Formula	Case	Theory	Remark	E_vac − E_CBM [eV]
PtSnS2Se2	sheet	r2SCAN	-	4.82
tungsten diselenide	sheet	LAK	-	3.64
ZrHfN2Br2	sheet	PBE	-	4.27
WSeTe	sheet	HSE06@PBE	-	3.08
PtS2	sheet, on the lattice of PtSe2	HSE06	-	4.63
ScSbSeTe2	sheet	PBE	doubtful	4.72
SnS	sheet	HSE06@PBE	-	2.99
hafnium disulfide	sheet, +3% biaxial strain in its plane	MS2	-	4.98
PbPSe3	sheet	LDA	-	4.38
WSSe	sheet	PBE0@PBE	doubtful	3.49
antimony oxysulfide	sheet, +1.2% uniaxial strain in its plane, at right angles to a shortest lattice vector	LAK	-	3.17
copper(I) bromide	sheet, on the lattice of CuI	PBEsol	-	3.72